CuIrS₂ [P2₁/m]; LDA+U; CBM effective mass: 0.33 m0
TiPt₂S₂Se₄ [P-3m1], neutral Pt antisite on the Ti site (Pt_Ti), periodic cell with 36 atoms; r2SCAN+D3(BJ); average outward breathing displacement of the defect's nearest neighbours: -0.035 Å; largest displacement magnitude among host-lattice atoms: 0.035 Å
Mg₄In₄Sn(0 0 1) surface [I4/mmm], film thickness 4.4 Å; PBEsol; electronic density of states near the Fermi level (within about 0.2 eV): 0.505 states/eV per atom
W₃MoS₈ [Pm], two-dimensional structure, 1-layer-thick film; HSE06+D3(BJ); ionization potential (IP): 6.17 eV
Zr8Au [I4/mmm], (100) surface, 9.6 Å film; LDA; electronic density of states near the Fermi level (within about 0.2 eV): 1.362 states/eV per atom
Sr₅Au₄Ge(1 1 0) surface [P4/mmm], film thickness 10.6 Å; MACE-MPA-0 (machine-learned potential); E_surf: 0.44 J/m2
TiPtAl₅ [P4/mmm], neutral Al monovacancy (V_Al) (12-fold site), periodic cell with 28 atoms; r2SCAN; electronic density of states near the Fermi level (within about 0.4 eV): 0.398 states/eV per atom
YRh₄Ga₆ [P-6m2], Pt substitutional on Rh (Pt_Rh) (9-fold site), 1-in-12 replacement; SCAN+rVV10 (remark: doubtful: it includes the strain energy of another functional's geometry); substitution energy E_sub: -0.55 eV
ThZrTiO6 [Cm]; PBEsol; static relative permittivity: 35.4
YScZnIn [P4₂/mmc]; r2SCAN; electronic density of states near the Fermi level (within about 0.4 eV): 0.650 states/eV per atom; GH: 36.14 GPa; Young's modulus (Voigt–Reuss–Hill average): 92.23 GPa; elastic stiffness coefficient c11: 133.6 GPa; elastic stiffness coefficient c12: 13.98 GPa; elastic stiffness coefficient c13: 58.43 GPa
chalcopyrite MgSiAs₂, Co substitutional on Si (Co_Si), 1-in-10 replacement; PBEsol; net spin magnetic moment per cell: 1 μB; largest local spin magnetic moment μ_spin: 0.667 μB
Zr₂TiS₆, neutral S monovacancy (V_S) (next to 2 Ti and 1 Zr) in a sheet, periodic cell with 27 atoms; HISS (remark: doubtful); ionization potential (IP): 6.30 eV
LaRh₂SbAs(1 0 0) surface [P4/nmm], film thickness 8.8 Å; PBEsol; E_surf: 1.20 J/m2
Sc2ZrO [P63/mmc], (10-10) surface, 5.4 Å film; r2SCAN; ⟨dNN⟩: 2.355 Å; film thickness t from the outermost nuclear positions: 5.997 Å; smallest interatomic separation: 2.146 Å
Hf₂TiSe₆ [P-31m]; r2SCAN+rVV10 (remark: doubtful: it includes the strain energy of another functional's geometry); heat of formation: -1.46 eV atom⁻¹
AgSn [I4/m], (110) surface, 7.5 Å film; PBEsol; calculated band gap: 0.00 eV
CsRbK2Lu4P4O2 [Amm2]; PBEsol; ΔE_mix vs. I4mm RbKLu₂P₂O and I4mm CsKLu₂P₂O: 1.638 meV atom⁻¹
Co4Fe4Pd3PtNi4 [C2/m]; PBEsol; D_calc: 10.53 g/cm^3; ⟨dNN⟩: 2.531 Å; cell length a: 8.889 Å; b-axis lattice constant: 10.28 Å; cell length c: 5.062 Å; interaxial angle β in the conventional cell: 124.5 deg
SnBiSe₃(0 1 0) surface [P2₁/m], film thickness 6.0 Å; LDA; vacuum work function: 5.11 eV
Cs₂TlVSe₄(1 0 0) surface [I-42m], film thickness 12.7 Å; r2SCAN+SOC (remark: doubtful: it includes the strain energy of another functional's geometry); E_surf: 0.18 J/m2
ZrIrGa₅ [P4/mmm]; PBEsol; cell length a: 4.210 Å; cell length c: 6.647 Å
TiGeO₄(1 0 0) surface [C2/m], film thickness 4.7 Å; rigid-ion Morse (force field) (remark: doubtful); E_surf: 1.40 J/m2
wurtzite-stannite Cu₂HgSiS₄; evGW0@PBEsol; calculated widest DOS gap near the Fermi level EF: 1.111 eV; calculated HOMO-LUMO gap: 1.111 eV
CdZn₃Se₃Te(11-20) surface [P3m1], film thickness 10.3 Å; HSE06; electron affinity χ: 3.59 eV
Mn₇VB₈ [P-1], intermediate pair configuration; PBEsol; electronic density of states near the Fermi level (within about 0.4 eV): 0.748 states/eV per atom; spin polarization ratio near the Fermi energy: 26.40 %; net spin magnetic moment per cell: 17.43 μB; largest local spin magnetic moment μ_spin: 1.388 μB; pair interaction energy E_int (negative values indicate attraction): 0.076 eV
GaAlN₂(0 1 0) surface [Pna2₁], film thickness 6.3 Å; PBEsol; calculated minimum direct band gap: 2.302 eV
Hg₃STe₂ [Imm2]; optPBE-vdW; cell volume per atom: 33.8 Å3/atom
Ca₉In₄(1 0 1) surface [I4/m], film thickness 4.9 Å; PBEsol; vacuum work function: 2.68 eV
Mg₂NiGa₃(0 1 0) surface [Cmcm], film thickness 12.7 Å; vdW-DF2; electronic density of states near the Fermi level (within about 0.2 eV): 0.443 states/eV per atom
Y₆GaAs₂ [P-62m]; HSE06 (remark: doubtful: it includes the strain energy of another functional's geometry); heat of formation: -0.87 eV atom⁻¹
Ga₂AsSb [Pmn2₁], Fe substitutional on Ga (Fe_Ga) (next to 1 As and 3 Sb), 1-in-16 replacement; r2SCAN; substitution energy E_sub: 1.66 eV
Ca₂Pb(1 0 0) surface [Pnma], film thickness 14.7 Å; LDA (remark: doubtful: it includes the strain energy of another functional's geometry); E_surf: 0.74 J/m2